Crystal, Case, Method, Remark, Result
"SiBCN (amorphous, 8 at% H, model formula Si28B24N54C8H10)", "reaction Si-N + CH3OH → Si-OCH3 + H-N of one molecule with one Si-N bond, one representative bond, d(Si–N) = 1.75 Å, forming ∠Si–N–Si = 99° and 125°, attacked Si bound to 4 N, leaving N to 3 Si", r2SCAN on r2SCAN+rVV10 geometries, the same calculation in r2SCAN+rVV10 missed its lab check on reaction energies; the glass is a bond-switching model; other bonds change too; this glass's gap and easiest reactions may be those of defects; the attacked bond doesn't fully break, "reaction energy (from the free gas and the empty glass, negative if favourable) 3.17 eV"
the reaction Co(cyclo[C(CHCH3)CHCHCHCH])(EtCp)* → Co(EtCp)* + cyclo[C(CHCH3)CHCHCHCH]* on Si-terminated CoSi2(111) precovered with 16.1 Si per nm², 1.49 nm² cell, r2SCAN+rVV10//rev-vdW-DF2, this method puts whole depositions too far uphill, reaction energy (each species adsorbed separately) -1.50 eV
surface reaction CH3CH_ads → CH3C_ads + H_ads on single-crystal Rh(100), -, rev-vdW-DF2, not checked against measurements, reaction energy (each species adsorbed separately) -0.81 eV
bare GaAs(110), "etch step (*As)2(*AsH)GaBr → the surface without it + GaBr(g) (GaBr leaving; once the site has reacted with 1 HBr), 1.35 nm² cell", HSE06-D3(BJ)//r2SCAN+rVV10, not checked against measurements, reaction energy (to the separated products) 3.11 eV; desorption energy of the gaseous product 1.28 eV
elementary step *CHC → *C2 + *H on tetragonal-phase MoSi2(110) with mixed Mo/Si termination, -, rev-vdW-DF2, not checked against measurements, reaction energy (each species adsorbed separately) 0.21 eV
sp²-bonded amorphous BN, "reaction B-N + HCl → B-Cl + H-N of one molecule with one B-N bond, one representative bond, d(B–N) = 1.44 Å, forming ∠B–N–B = 110° and 119°, attacked B bound to 3 N, leaving N to 3 B", rev-vdW-DF2 on r2SCAN+rVV10 geometries, the same calculation in r2SCAN+rVV10 missed its lab check on reaction energies; the glass is a bond-switching model, "reaction energy (from the free gas and the empty glass, negative if favourable) 1.17 eV"
a-Si:H with C_H = 10 at.% (simulation cell: H12Si108), "reaction Si-H + HBr → Si-Br + H2 of one molecule with one Si-H bond, at one representative 1.5 Å bond, attacked Si with bond lengths Si–H 1.50 Å and Si–Si 2.33, 2.35 and 2.48 Å, leaving H bonded to 1 Si", r2SCAN+rVV10, this method missed its lab check on reaction energies; a learned potential made the glass; some cells of the glass have a lower form, "reaction energy (from the free gas and the empty glass, with the by-product removed to the gas, negative if favourable) -0.33 eV"
the reaction CH3CH(CH3)NCCH2* → CH3C(CH3)NCCH2* + H* on Ni/Si-terminated NiSi(010) (axes b < a < c), -, r2SCAN+rVV10//rev-vdW-DF2, not checked against measurements, reaction energy (each species adsorbed separately) -0.01 eV